GaSc5Si2 (I4/mcm, tetragonal) was studied in r2SCAN, where its Bader partial charge averaged over Sc sites equals 1.36 e, its Bader partial charge averaged over Ga sites equals -2.55 e and its Bader partial charge averaged over Si sites equals -2.07 e.
RhGa3 (Cmcm) was studied in r2SCAN, where its avg. Im ε_inter for λ from 800 to 2500 nm equals 24.